Q: What does PBE0-D3(BJ)/SMD//B3LYP-D4 give for the aqueous cleavage of the In-O bond of In(OH)2(H2O)-OGa(OH)2(H2O) (a cluster model of an oxide of In, Ga, Zn or Sn, such as IGZO or ITO) by oxalic acid (explicit solvation by 3 further H2O, 1 mol dm⁻³ etchant, mechanism in which the metal first coordinates the new ligand) (remark: this method missed its lab check; includes the metal's uptake of water; the metal may hold too few waters; forms with a further bridge, which can be much lower, were left out)?
A: The Gibbs energy of the reactant complex relative to the separated reactants (25 °C) is -67.5 kJ/mol, the Gibbs energy of the first transition state relative to the separated reactants (In-O forms and H transfer, 25 °C) is -25.3 kJ/mol, the Gibbs energy of the first intermediate relative to the separated reactants (with the bond whole and a new group other than water on the metal, 25 °C) is -94.0 kJ/mol and the Gibbs energy of the third transition state relative to the separated reactants (In-O breaks, 25 °C) is -55.2 kJ/mol.

Task: estimate the r2SCAN meta-GGA result for Ti on Zr's site next to a vacancy of O in monoclinic ZrO2 in P21/c (in its lowest form at each charge) (remark: not checked against measurements).
Answer: relaxation volume (charge +2, Fermi level at the valence band top) -5.9 Å³, relaxation volume (charge +2, Fermi level at the conduction band bottom) -5.6 Å³, slope of the formation energy with tensile biaxial strain in the (001) plane (charge +2, Fermi level at the valence band top) 124 meV/% and slope of the formation energy with tensile strain under uniaxial stress along [100] (charge +2, Fermi level at the valence band top) 65 meV/%

Q: What does HSE06 on r²SCAN+rVV10 geometries give for antipolar orthorhombic (Pbca) ZrO2 doped with 6.25 cat.% Ga, charge-compensated by oxygen vacancies on 1.56% of the O sites (-1% biaxial strain relative to the polar phase's (001) plane, lowest-energy orientation for this phase, one Zr30Ga2O63 SQS cell) (remark: not checked against measurements)?
A: The calculated band gap (counting any defect levels) is 5.26 eV.

Q: What does r2SCAN meta-GGA give for an O atom (bonded to 2 In and 1 Zn; 3.19 Å from the defect) at two interstitial H from a split H2 (charge 0; as one H on metal and a hydroxyl; the metals nearest to either H are Zn at 1.7 Å, Zn at 1.8 Å, In at 2.7 Å, Zn at 2.7 Å and Zn at 2.7 Å) in amorphous In-Ga-Zn oxide (In:Ga:Zn = 5:1:6) (remark: such values missed their lab check; a learned potential made the glass)?
A: The quadrupole coupling C_Q of ¹⁷O is 4.55 MHz and the field-gradient asymmetry η is 0.64.

Q: What does HSE06 hybrid DFT give for a pair made of a S atom occupying an O lattice site and a vacant O site in monoclinic hafnium dioxide (3-fold Hf-coordinated O site (mean distance 2.08 Å) and 3-fold Hf-coordinated O site (mean distance 2.08 Å), total magnetic moment 0 μB for q = 0 and 1 μB for q = -1, metastable configuration for q = 0) (remark: one charge is never the lowest (negative U); from an extrapolated curve; such barriers missed their lab check, and real ones can be far lower)?
A: The Marcus capture barrier (electron capture at charge 0) is 0.06 eV.

Q: What does rev-vdW-DF2 give for a 3-atom Re cluster on bare Si(100), with buckled dimers (p(2×2)) (lowest form found, including any reaction with the surface) (remark: the same calculation in r2SCAN+rVV10 missed its lab check; an atom lies within the surface; the lowest form lies wholly beneath the top layer; another search's cluster is lower in this method; it reacts with the surface, and a lower structure may well be missing)?
A: The binding energy per atom against isolated adatoms (positive if bound) is -0.73 eV, the energy per atom relative to the bulk metal is 1.10 eV and the binding energy per atom against free atoms (positive if bound) is 6.98 eV.

Q: What does r²SCAN+rVV10 give for originally adsorbate-free amorphous Al2O3 following an uptake of 5.4 HCl per nm² (A = 1.11 nm² per surface cell) (remark: a rebuilt layer, which a real surface needn't reach; one patch of a glass that a learned potential made)?
A: The shift of the vacuum level from the unmodified surface (against the potential deep in the slab) is 0.79 eV.

Task: estimate the r²SCAN molecular dynamics result for the recoil ejection of Al from the surface of initially clean Al(111) with 3.6 O atoms added per nm² (Al kicked along the outward surface normal with 6.779 eV, bonded by 6 Al-Al and 2 Al-O bonds, 0.61 Å beneath the topmost atom, 0.83 nm² supercell, T = 0 K, single trajectory).
Answer: magnetic moment within the Al's atomic spheres (at 7.82 fs) 0.00 μB, magnetic moment within the Al's atomic spheres (at 15.87 fs) 0.00 μB, magnetic moment within the Al's atomic spheres (at 22.83 fs) 0.00 μB, magnetic moment within the Al's atomic spheres (at 31.91 fs) 0.00 μB, magnetic moment within the Al's atomic spheres (at 42.25 fs) 0.00 μB and magnetic moment within the Al's atomic spheres (at 52.24 fs) 0.00 μB

Q: What does RPBE on rescaled r²SCAN geometries give for a suspended (101)-oriented film, 1.26 nm in thickness, of Ru2Al3 in I4/mmm (21-layer slab, Al-terminated on both sides, outermost Al–Al interlayer spacing 0.58 Å before relaxation, transport along [010] at 300 K) (remark: not checked against measurements)?
A: The ballistic conductance per width (Fermi level shifted by -0.2 eV) is 8.86 G₀/nm, the ballistic conductance per width (Fermi level shifted by -0.1 eV) is 9.18 G₀/nm, the ballistic conductance per width (Fermi level shifted by +0.1 eV) is 7.65 G₀/nm and the ballistic conductance per width (Fermi level shifted by +0.2 eV) is 6.54 G₀/nm.

Task: estimate the r²SCAN on r²SCAN+rVV10 geometries result for an m-Hf0.5Zr0.5O2 (-111) slab in vacuum (P21/c, 6 cation layers) (Hf and Zr in alternate planes, with 2 H2O taken up on each face, doped with 1 Sr for Hf and 1 O vacancy per 44 Å² cell, dopants in the middle layers) (remark: not checked against measurements; sensitive to the arrangement of H; its sign can depend on which middle layer the dopants took).
Answer: change on doping in the vacuum-level step (face with the higher vacuum level before doping minus face with the lower vacuum level before doping) -0.11 eV

Q: What does r²SCAN+rVV10 give for the etch step *In + *OH + HF(g) + H2O(g) → *In-F + H2O(g) + H2O(g) (HF turning OH into H2O, with H2O as the proton's relay) on bixbyite-phase In2O3(111) after hydroxylation, with 3.4 μ-OH per nm² (1.78 nm² slab model)?
A: The change in the cell's outward dipole (after the step, with any gaseous product gone, from the surface before the step) is -0.24 e Å.

Q: What does r2SCAN meta-GGA give for a pair made of a P atom occupying a Ge lattice site and interstitial O in zinc-blende Si0.5Ge0.5 (an ordered alloy, charge +1, Cs symmetry, local vibrational mode: the 6th highest of 7, in a phonon gap)?
A: The share of the mode's kinetic energy (on a nearby Ge, the 3rd highest in share of 4 such) is 0.03, the share of the mode's kinetic energy (on a nearby Ge, the 4th highest in share of 4 such) is 0.03 and the angle of the motion from a ⟨110⟩ direction (for the defect's P) is 16 degrees.